Computed values

| Formula | Case | Theory | Remark | Result |
|---|---|---|---|---|
| aqueous reaction of water with the InP model cluster In(OH)2(H2O)-PH2 that breaks the In–P bond | extra explicit H2O: 2, medium: pure water, reaction: hydrolysis | DLPNO-CCSD(T)/CBS//B3LYP-D4 plus ωB97M-V/SMD solvation | this method missed its lab check; the metal has fewer neighbors than in many solids, so may react far more easily than its film; the metal may hold too few waters; ωB97M-V's barriers on metals are below measured ones | Gibbs energy barrier at 25 °C (largest rise from the reactants or any minimum reached first) 100.7 kJ/mol; log10 of the Eyring rate per bond in s⁻¹ (25 °C, in pure water) -4.8 |
| aqueous-phase Si–H scission of SiF3-H by HF | 3 extra explicit H2O, [etchant] = 1 M, associative pathway | PBE0-D3(BJ)/SMD//B3LYP-D4 | this method missed its lab check | Gibbs energy barrier at 25 °C (largest rise from the reactants or any minimum reached first) 48.2 kJ/mol; log10 of the Eyring rate per bond in s⁻¹ (25 °C, 1 mol/L of etchant) 4.3 |
| aqueous cleavage of the Ti-N bond of Ti(OOH)(OH)2-NHTi(OH)3 (a cluster model of titanium nitride in peroxide) by HF2⁻ | 3 added explicit waters, c(etchant) = 1 mol/L, via initial addition of the new group to the metal | ωB97M-V/SMD//B3LYP-D4 | this method missed its lab check; the metal has fewer neighbors than in many solids, so may react far more easily than its film; the metal may hold too few waters; ωB97M-V's barriers on metals are below measured ones; forms with a further bridge, which can be much lower, were left out | Gibbs energy barrier at 25 °C (largest rise from the reactants or any minimum reached first) 23.5 kJ/mol; log10 of the Eyring rate per bond in s⁻¹ (25 °C, 1 mol/L of etchant) 8.7 |
| aqueous cleavage of the As-O bond of As(OH)2-OAs(OH)2 (a cluster model of the native oxide of a III-V compound of As) by H2O2 (keeping its O-O bond) | 3 added explicit waters, c(etchant) = 1 mol/L, associative path instead of the lowest path located | ωB97M-V/SMD//B3LYP-D4 | this method missed its lab check | Gibbs energy barrier at 25 °C (largest rise from the reactants or any minimum reached first) 106.2 kJ/mol |
| Si–N bond-breaking reaction between OH⁻ and Si(OH)2-NH in the Si3N4 model ring Si(OH)2NH(SiH2NH)3 under aqueous conditions | 3 extra explicit H2O, [etchant] = 1 M, associative pathway | ωB97M-V/SMD//B3LYP-D4 | this method missed its lab check; ωB97M-V's Si-N barriers are far below those from measured etch rates | Gibbs energy barrier at 25 °C (largest rise from the reactants or any minimum reached first) 65.5 kJ/mol; log10 of the Eyring rate per bond in s⁻¹ (25 °C, 1 mol/L of etchant) 1.3; log10 of the second-order Eyring rate constant per bond in L mol⁻¹ s⁻¹ (25 °C, dilute limit) 2.7 |
| Si–N bond rupture upon HF attack on the silicon nitride model compound Si(NH2)2F-NHSiH3 in aqueous media | 1 further explicit water, etchant at 1 mol/L, associative path | ωB97M-V/C-PCM//B3LYP-D4 | this method missed its lab check; probably overstates the barrier, as another protonated group would leave first; ωB97M-V's Si-N barriers are far below those from measured etch rates | Gibbs energy barrier at 25 °C (largest rise from the reactants or any minimum reached first) 84.0 kJ/mol; log10 of the Eyring rate per bond in s⁻¹ (25 °C, 1 mol/L of etchant) -1.9 |
| HF-mediated Si–O bond hydrolysis in Si(OH)2F–OSiH3 (SiO2 cluster model) in water | 3 extra explicit H2O, [etchant] = 1 M, associative pathway | ωB97M-V/C-PCM//B3LYP-D4 | this method missed its lab check | Gibbs energy barrier at 25 °C (largest rise from the reactants or any minimum reached first) 79.2 kJ/mol; log10 of the Eyring rate per bond in s⁻¹ (25 °C, 1 mol/L of etchant) -1.1 |
| aqueous reaction of water with the SiO2 model cluster SiF3-OSiH3 that breaks the Si–O bond | associative reaction in pure water with 3 more waters included explicitly | PBE0-D3(BJ)/SMD//B3LYP-D4 | this method missed its lab check | Gibbs energy barrier at 25 °C (largest rise from the reactants or any minimum reached first) 31.8 kJ/mol; log10 of the Eyring rate per bond in s⁻¹ (25 °C, in pure water) 7.2 |
| hydrolytic Si–N scission by liquid H2O in a SiF3-N(SiH3)2 cluster representing silicon nitride | associative reaction in pure water with 3 more waters included explicitly | ωB97M-V/C-PCM//B3LYP-D4 | this method missed its lab check; ωB97M-V's Si-N barriers are far below those from measured etch rates | Gibbs energy barrier at 25 °C (largest rise from the reactants or any minimum reached first) 42.5 kJ/mol; log10 of the Eyring rate per bond in s⁻¹ (25 °C, in pure water) 5.4 |
| the aqueous cleavage of the Si-O bond of SiF3-OSiH3 (a cluster model of SiO2) by HF2⁻ with NH4⁺ | 3 further explicit waters, etchant at 1 mol/L, its parts already together, an alternative to the lowest path found, associative path | ωB97M-V/SMD//B3LYP-D4 | this method missed its lab check | Gibbs energy barrier at 25 °C (largest rise from the reactants or any minimum reached first) 22.1 kJ/mol |
| cleavage of the Sn–O bond by aqueous HF2⁻ in the Sn(OH)3-OSn(OH)3 cluster model of SnO2 | no further explicit waters, etchant at 1 mol/L, an alternative to the lowest path found, a path on which the metal first binds the new group | PBE0-D3(BJ)/SMD//B3LYP-D4 | this method missed its lab check; the metal has fewer neighbors than in many solids, so may react far more easily than its film; the metal may hold too few waters; with so few waters the separated reactants lie too high, so the etchant seems too reactive; ωB97M-V's barriers on metals are below measured ones; forms with a further bridge, which can be much lower, were left out | Gibbs energy barrier at 25 °C (largest rise from the reactants or any minimum reached first) 92.3 kJ/mol |
| cleavage of the Si–O bond by aqueous OH⁻ in the Si(OH)3-OSiH3 cluster model of SiO2 | 3 extra explicit H2O, [etchant] = 1 M, associative pathway | r2SCAN-D4/SMD//B3LYP-D4 | this method missed its lab check | Gibbs energy barrier at 25 °C (largest rise from the reactants or any minimum reached first) 57.9 kJ/mol; log10 of the Eyring rate per bond in s⁻¹ (25 °C, 1 mol/L of etchant) 2.7 |
| F⁻-induced Si–N bond scission in Si(NH2)2(OH)-NHSiH3 (a cluster representing silicon nitride) in water | 3 added explicit waters, c(etchant) = 1 mol/L, associative path instead of the lowest path located | ωB97M-V/SMD//B3LYP-D4 | this method missed its lab check; ωB97M-V's Si-N barriers are far below those from measured etch rates | Gibbs energy barrier at 25 °C (largest rise from the reactants or any minimum reached first) 78.5 kJ/mol |
| NH3-facilitated reaction of water with Si(OH)3-SiH3 (a silicon cluster model) that breaks the Si–Si bond in aqueous solution | 3 extra explicit H2O, [etchant] = 1 M, associative pathway | r2SCAN-D4/SMD//B3LYP-D4 | this method missed its lab check | Gibbs energy barrier at 25 °C (largest rise from the reactants or any minimum reached first) 52.1 kJ/mol; log10 of the Eyring rate per bond in s⁻¹ (25 °C, 1 mol/L of etchant) 3.7 |
| the aqueous cleavage of the Si-N bond of Si(NH2)2F-NHSiH3 (a cluster model of silicon nitride) by water (helped by H2SO4) | 3 further explicit waters, etchant at 1 mol/L, its parts already together, an alternative to the lowest path found, associative path | ωB97M-V/SMD//B3LYP-D4 | this method missed its lab check; ωB97M-V's Si-N barriers are far below those from measured etch rates | Gibbs energy barrier at 25 °C (largest rise from the reactants or any minimum reached first) 77.2 kJ/mol |
| aqueous cleavage of the Si-O bond of Si(OSiH3)2(OH)-OSiH3 (a cluster model of SiO2) by water (helped by NH4⁺) | 3 extra explicit H2O, [etchant] = 1 M, associative pathway | ωB97M-V/C-PCM//B3LYP-D4 | this method missed its lab check | Gibbs energy barrier at 25 °C (largest rise from the reactants or any minimum reached first) 100.7 kJ/mol; log10 of the Eyring rate per bond in s⁻¹ (25 °C, 1 mol/L of etchant) -4.8 |